Computed values

Ruddlesden-Popper Sr4Ti3O10 with 2 La_Sr + 2 Sc_Ti in a supercell of 2 formula units (minimum-energy arrangement found, unstressed, SG P1, Ruddlesden-Popper parent axes a ≤ b, single domain, T = 0 K, fixed strain) was studied in PBEsol (remark: the same calculation in r2SCAN+rVV10 missed its lab check; the Ruddlesden-Popper cell can't hold tilts that may lower it; the cell is polar, so this may be a frozen ferroelectric's response), where its permittivity between fields of ±1 MV/cm (along a) equals 87.2, its polarization induced by 1 MV/cm (along a, in the stiffer sense) equals 5.67 μC/cm², its energy density stored at 1 MV/cm (along a, in the stiffer sense) equals 2.57 J/cm³, its polarization induced by 1 MV/cm (along a, in the softer sense) equals 9.59 μC/cm² and its energy density stored at 1 MV/cm (along a, in the softer sense) equals 4.16 J/cm³.
Within PBEsol, perovskite-phase BaTiO3 with Sc occupying 1 of the Ti sites and F occupying 1 of the O sites in 8 formula units (clamped single-domain crystal at 0 K, lowest-energy atomic arrangement found, optimized at zero stress, space group Cm, referred to pseudocubic axes a ≤ b ≤ c) (remark: the same calculation in r2SCAN+rVV10 missed its lab check; seems to include a switch that may be irreversible; the cell is polar, so this may be a frozen ferroelectric's response) is found to have a permittivity between fields of ±1 MV/cm (along b) of 218, a polarization induced by 1 MV/cm (along b, in the stiffer sense) of 4.23 μC/cm², an energy density stored at 1 MV/cm (along b, in the stiffer sense) of 2.00 J/cm³, a polarization induced by 1 MV/cm (along b, in the softer sense) of 34.17 μC/cm² and an energy density stored at 1 MV/cm (along b, in the softer sense) of 4.95 J/cm³.
Within r2SCAN+rVV10 with PBEsol's Born charges and ε∞, the Ca4Hf3O10 member of the Ruddlesden-Popper homologous series ((001) film biaxially strained by 0%, P21/c structure, indexed on the parent RP cell with a ≤ b, single domain, clamped at constant strain, 0 K) (remark: not checked against measurements; the Ruddlesden-Popper cell can't hold tilts that may lower it) is found to have a permittivity between fields of ±1 MV/cm (normal to the film) of 21.5, a polarization induced by 1 MV/cm (normal to the film) of 1.82 μC/cm² and an energy density stored at 1 MV/cm (normal to the film) of 0.92 J/cm³.
(Zn, Nb) co-doped BaZrO3 perovskite (1 Zn and 2 Nb on Zr sites per 8 f.u.) (minimum-energy arrangement found, unstressed, SG P4/m, axes of the pseudocubic cell labeled a ≤ b ≤ c, single domain, T = 0 K, fixed strain) was studied in r2SCAN+rVV10 with PBEsol's Born charges and ε∞ (remark: not checked against measurements; its symmetry isn't settled), where its permittivity between fields of ±1 MV/cm (along c) equals 67.9, its polarization induced by 1 MV/cm (along c) equals 5.92 μC/cm² and its energy density stored at 1 MV/cm (along c) equals 2.80 J/cm³.
Within PBEsol, rutile TiO2 with 1 B for Ti and 1 Ta for Ti in 16 formula units (lowest arrangement found, stress-free, space group P1, the ideal rutile cell's axes a ≤ b, single domain at 0 K and fixed strain) (remark: the same calculation in r2SCAN+rVV10 missed its lab check; the rutile cell can't hold a distortion that may lower it; the cell is polar, so this may be a frozen ferroelectric's response; undoped rutile TiO2 comes out much too soft) is found to have a permittivity between fields of ±1 MV/cm (along c) of 200, a polarization induced by 1 MV/cm (along c, in the stiffer sense) of 17.01 μC/cm², an energy density stored at 1 MV/cm (along c, in the stiffer sense) of 7.52 J/cm³, a polarization induced by 1 MV/cm (along c, in the softer sense) of 18.31 μC/cm² and an energy density stored at 1 MV/cm (along c, in the softer sense) of 8.24 J/cm³.
Within LDA, Dy/F co-substituted rutile TiO2 (1 Ti-site Dy and 1 O-site F per 16 f.u.) (single-domain Cm phase, lowest-energy configuration sampled, clamped at its stress-free lattice, 0 K, parent rutile axes ordered a ≤ b) (remark: the same calculation in r2SCAN+rVV10 missed its lab check; the rutile cell can't hold a distortion that may lower it; the cell is polar, so this may be a frozen ferroelectric's response; undoped rutile TiO2 comes out much too soft) is found to have a permittivity between fields of ±1 MV/cm (along c) of 221, a polarization induced by 1 MV/cm (along c) of 19.52 μC/cm² and an energy density stored at 1 MV/cm (along c) of 9.35 J/cm³.
Within r2SCAN+rVV10 with PBEsol's Born charges and ε∞, a rutile TiO2 supercell (16 formula units) containing 2 interstitial H plus 1 Pb substituting for Ti (most stable of the configurations considered, sp. gr. P1, a ≤ b (ideal rutile axes), single domain at 0 K, cell fixed at its stress-free shape and volume) (remark: this method missed its lab check; the rutile cell can't hold a distortion that may lower it; undoped rutile TiO2 comes out much too soft) is found to have a permittivity between fields of ±1 MV/cm (along c) of 158, a polarization induced by 1 MV/cm (along c, in the stiffer sense) of 12.52 μC/cm², an energy density stored at 1 MV/cm (along c, in the stiffer sense) of 5.92 J/cm³, a polarization induced by 1 MV/cm (along c, in the softer sense) of 15.32 μC/cm² and an energy density stored at 1 MV/cm (along c, in the softer sense) of 7.71 J/cm³.
Within PBEsol, perovskite-phase SrTiO3 with Nd occupying 4 of the Sr sites and Al occupying 4 of the Ti sites in 8 formula units (one SQS, stress-free, space group Cc, pseudocubic axes a ≤ b ≤ c, single domain at 0 K and fixed strain) (remark: the same calculation in r2SCAN+rVV10 missed its lab check; omits the quantum motion that keeps real SrTiO3 non-polar) is found to have a permittivity between fields of ±1 MV/cm (along a) of 44.8, a polarization induced by 1 MV/cm (along a, in the stiffer sense) of 3.87 μC/cm², an energy density stored at 1 MV/cm (along a, in the stiffer sense) of 1.91 J/cm³, a polarization induced by 1 MV/cm (along a, in the softer sense) of 3.89 μC/cm² and an energy density stored at 1 MV/cm (along a, in the softer sense) of 1.92 J/cm³.
a SrTiO3–SrHfO3 perovskite superlattice with (001) orientation (3+1 cation planes per period, relaxed, P1c1, pseudocubic a ≤ b, single-domain at 0 K, no strain relaxation under field) was studied in LDA (remark: the same calculation in r2SCAN+rVV10 missed its lab check; functionals disagree on how polar it is; the cell is polar, so this may be a frozen ferroelectric's response; omits the quantum motion that keeps real SrTiO3 non-polar), where its permittivity between fields of ±1 MV/cm (normal to the layers) equals 85.5, its polarization induced by 1 MV/cm (normal to the layers, in the stiffer sense) equals 7.45 μC/cm², its energy density stored at 1 MV/cm (normal to the layers, in the stiffer sense) equals 3.66 J/cm³, its polarization induced by 1 MV/cm (normal to the layers, in the softer sense) equals 7.51 μC/cm² and its energy density stored at 1 MV/cm (normal to the layers, in the softer sense) equals 3.69 J/cm³.
Within PBEsol, a rutile TiO2 supercell (16 formula units) with 1 C substituting for Ti (stress-free, space group Cm, the ideal rutile cell's axes a ≤ b, single domain at 0 K and fixed strain) (remark: the same calculation in r2SCAN+rVV10 missed its lab check; the cell is polar, so this may be a frozen ferroelectric's response; undoped rutile TiO2 comes out much too soft) is found to have a permittivity between fields of ±1 MV/cm (along c) of 198, a polarization induced by 1 MV/cm (along c) of 17.42 μC/cm² and an energy density stored at 1 MV/cm (along c) of 6.52 J/cm³.